Computed values

Q: What does r2SCAN give for orthorhombic TaFeGe (Amm2)?
A: The G is 94 GPa and the E-modulus is 241 GPa.

Task: estimate the r2SCAN result for tetragonal SrAu<sub>3</sub>Ge (P4/nmm).
Answer: G 23 GPa and E-modulus 64 GPa

Task: estimate the r2SCAN result for rhombohedral Li<sub>2</sub>Be<sub>3</sub>GeN<sub>4</sub> (R3m).
Answer: G 61 GPa and E-modulus 159 GPa

Task: estimate the r2SCAN result for tetragonal NiOs<sub>2</sub>Ir<sub>2</sub> (I4/mmm) (non-spin-polarized).
Answer: G 209 GPa and E-modulus 524 GPa

Q: What does r2SCAN+rVV10 give for triclinic Pb<sub>2</sub>SnC<sub>12</sub>F<sub>6</sub> (P1)?
A: The G is 55 GPa and the E-modulus is 136 GPa.

Q: What does PBE give for TbTa2B6 (P6/mmm)?
A: The G is 197.6 GPa and the E-modulus is 471 GPa.

Task: estimate the r2SCAN result for monoclinic TiVNi<sub>2</sub>Si<sub>2</sub> (P2<sub>1</sub>/m) (non-spin-polarized).
Answer: G 109 GPa and E-modulus 277 GPa

Q: What does r2SCAN give for orthorhombic W<sub>2</sub>RuB<sub>2</sub> (Immm)?
A: The G is 174.7 GPa and the E-modulus is 448 GPa.

Task: estimate the r2SCAN result for monoclinic Ni<sub>2</sub>SiP<sub>3</sub> (P2<sub>1</sub>).
Answer: G 52 GPa and E-modulus 140 GPa

Task: estimate the PBE result for tetragonal Os<sub>2</sub>Al<sub>3</sub> (I4/mmm).
Answer: G 116 GPa and E-modulus 292 GPa

Task: estimate the r2SCAN+rVV10 result for Zn2AlAsTe2 (P3m1).
Answer: G 31 GPa and E-modulus 78 GPa

Q: What does r2SCAN give for orthorhombic TlBiF<sub>6</sub> (Pmn2<sub>1</sub>)?
A: The G is 37 GPa and the E-modulus is 96 GPa.

Task: estimate the r2SCAN result for orthorhombic ScTaB<sub>4</sub> (Pmmm).
Answer: G 257 GPa and E-modulus 580 GPa

Q: What does r2SCAN give for Cr2NH (P63/mmc)?
A: The G is 211 GPa and the E-modulus is 483 GPa.

Task: estimate the r2SCAN result for orthorhombic GaAl<sub>2</sub>BO<sub>6</sub> (Pmn2<sub>1</sub>).
Answer: G 95 GPa and E-modulus 243 GPa

Task: estimate the r2SCAN result for Mo3Ru2B2C2 (R3m).
Answer: G 175 GPa and E-modulus 442 GPa